First-principles data

[PBE] InAl3N3As (P3m1), neutral As-on-N antisite (next to 1 Al), under +3% of biaxial strain in the (0001) plane (on the ordered crystal's own axes), 32-atom cell: density of states within about 0.4 eV of the Fermi level = 0.103 states/eV per atom
[PBE0@PBE] BiSbTe3 (R3m), sheet, 1 monolayer (remark: doubtful): ionization energy = 5.64 eV